We ran DFT-HSE06 on ScZn$_{3}$InO$_{6}$ in R3m, rhombohedral and found that its computed widest gap near the Fermi level is 3.042 eV and its computed gap between filled and empty levels is 3.042 eV. When the δ-Pd$_{2}$Al$_{3}$(10$\bar{1}$0) surface (18.2 Å thick film) is calculated with DFT-HSE06, the work function is 4.51 eV. When Pt$_{2}$Ni$_{2}$GeTi in P4mm, tetragonal is calculated with optPBE-vdW (remark: doubtful: the average over energy may be far from the value at the Fermi level itself, and can even change the other way), the density of states within about 0.4 eV of the Fermi level is 0.473 states/eV per atom. When the B1 americium phosphide(110) surface (8.0 Å thick film) is calculated with HSEsol, the work function is 3.32 eV. We ran r²SCAN+SOC on neutral Au$_\text{i}$ in Ni$_{6}$AuAg$_{3}$In$_{2}$ in P3m1, trigonal (36-atom cell, chemical potentials of the pure elements) and found that its formation energy is -0.52 eV. When the (10-10) surface of MnGe in P6/mmm (11.6 Å film) is calculated with DFT-r2SCAN, the surface energy is 1.31 J/m². When Sn$_{3}$GeO$_{5}$ in P2$_{1}$, monoclinic is calculated with DFT-PBEsol, the computed widest gap near the Fermi level is 1.487 eV and the computed gap between filled and empty levels is 1.487 eV. When a slab cut parallel to the (10$\bar{1}$0) plane of Sr$_{2}$Cu$_{3}$Al$_{6}$ (≈13-Å-thick layer with the outermost Cu substituted by Au, indices in the ordered crystal's lattice basis) is calculated with DFT-PBEsol, the work function is 3.33 eV.